Simulation summary

Task: estimate the r2SCAN result for Ti₆Pd₇Al₁₆ [Fm-3m] (remark: metallic, and in good metals electrons carry most of the heat).
Answer: electronic thermal conductivity by Wiedemann Franz at 300 K 9.0 W/(m K), bulk over shear modulus 1.80, longitudinal sound speed 6.62 km/s, transverse sound speed 3.74 km/s, mean sound speed 4.16 km/s, Debye temperature 497 K and minimum lattice thermal conductivity 1.3 W/(m K)

Task: estimate the r2SCAN result for MoAl₅ [R-3c] (remark: metallic, and in good metals electrons carry most of the heat).
Answer: electronic thermal conductivity by Wiedemann Franz at 300 K 36 W/(m K), bulk over shear modulus 1.34, longitudinal sound speed 7.91 km/s, transverse sound speed 4.84 km/s, mean sound speed 5.34 km/s, Debye temperature 643 K and minimum lattice thermal conductivity 1.6 W/(m K)

Q: What does r2SCAN give for TaPt2Cu [I4/mmm] (remark: metallic, and in good metals electrons carry most of the heat)?
A: The electronic thermal conductivity by Wiedemann Franz at 300 K is 25 W/(m K), the bulk over shear modulus is 2.75, the longitudinal sound speed is 4.65 km/s, the transverse sound speed is 2.30 km/s, the mean sound speed is 2.58 km/s, the Debye temperature is 313 K and the minimum lattice thermal conductivity is 0.85 W/(m K).

Task: estimate the r2SCAN result for Ni2CuZn5 [I4/mmm] (remark: metallic, and in good metals electrons carry most of the heat).
Answer: electronic thermal conductivity by Wiedemann Franz at 300 K 110 W/(m K), bulk over shear modulus 2.92, longitudinal sound speed 4.92 km/s, transverse sound speed 2.39 km/s, mean sound speed 2.68 km/s, Debye temperature 346 K and minimum lattice thermal conductivity 1.0 W/(m K)

Q: What does r2SCAN give for ZrRuAl [Cmcm] (remark: metallic, and in good metals electrons carry most of the heat)?
A: The electronic thermal conductivity by Wiedemann Franz at 300 K is 28 W/(m K), the bulk over shear modulus is 2.39, the longitudinal sound speed is 5.99 km/s, the transverse sound speed is 3.11 km/s, the mean sound speed is 3.48 km/s, the Debye temperature is 402 K and the minimum lattice thermal conductivity is 1.0 W/(m K).

Q: What does r²SCAN+rVV10 give for zirconium silicon telluride (ZrSiTe) [P4/nmm] (remark: metallic, and in good metals electrons carry most of the heat)?
A: The electronic thermal conductivity by Wiedemann Franz at 300 K (r2SCAN) is 38 W/(m K), the bulk over shear modulus is 1.21, the longitudinal sound speed is 4.24 km/s, the transverse sound speed is 2.66 km/s, the mean sound speed is 2.93 km/s, the Debye temperature is 310 K and the minimum lattice thermal conductivity is 0.67 W/(m K).

Task: estimate the r2SCAN result for SrRh₂P₂ [I4/mmm] (remark: metallic, and in good metals electrons carry most of the heat).
Answer: electronic thermal conductivity by Wiedemann Franz at 300 K 20 W/(m K), bulk over shear modulus 2.31, longitudinal sound speed 4.83 km/s, transverse sound speed 2.53 km/s, mean sound speed 2.83 km/s, Debye temperature 319 K and minimum lattice thermal conductivity 0.79 W/(m K)

Task: estimate the r2SCAN result for Dy₂Ni₂Sn [P4/mbm] (remark: metallic, and in good metals electrons carry most of the heat).
Answer: electronic thermal conductivity by Wiedemann Franz at 300 K 27 W/(m K), bulk over shear modulus 2.49, longitudinal sound speed 3.90 km/s, transverse sound speed 1.99 km/s, mean sound speed 2.23 km/s, Debye temperature 247 K and minimum lattice thermal conductivity 0.61 W/(m K)

Task: estimate the r2SCAN result for Sr₂Pd₃ [Immm] (remark: metallic, and in good metals electrons carry most of the heat).
Answer: electronic thermal conductivity by Wiedemann Franz at 300 K (PBEsol) 52 W/(m K), bulk over shear modulus 2.68, longitudinal sound speed 3.79 km/s, transverse sound speed 1.89 km/s, mean sound speed 2.12 km/s, Debye temperature 221 K and minimum lattice thermal conductivity 0.52 W/(m K)

Task: estimate the r2SCAN result for ZrNi₄Ag [F-43m] (remark: metallic, and in good metals electrons carry most of the heat).
Answer: electronic thermal conductivity by Wiedemann Franz at 300 K 59 W/(m K), bulk over shear modulus 2.08, longitudinal sound speed 5.80 km/s, transverse sound speed 3.14 km/s, mean sound speed 3.50 km/s, Debye temperature 443 K and minimum lattice thermal conductivity 1.2 W/(m K)

Task: estimate the r2SCAN result for Sc₃TlB [Pm-3m] (remark: metallic, and in good metals electrons carry most of the heat).
Answer: electronic thermal conductivity by Wiedemann Franz at 300 K 9.1 W/(m K), bulk over shear modulus 1.35, longitudinal sound speed 5.36 km/s, transverse sound speed 3.27 km/s, mean sound speed 3.62 km/s, Debye temperature 394 K and minimum lattice thermal conductivity 0.89 W/(m K)

Task: estimate the r2SCAN result for WNi2Pt [I-4m2] (remark: metallic, and in good metals electrons carry most of the heat).
Answer: electronic thermal conductivity by Wiedemann Franz at 300 K 30 W/(m K), bulk over shear modulus 2.64, longitudinal sound speed 5.19 km/s, transverse sound speed 2.61 km/s, mean sound speed 2.92 km/s, Debye temperature 371 K and minimum lattice thermal conductivity 1.1 W/(m K)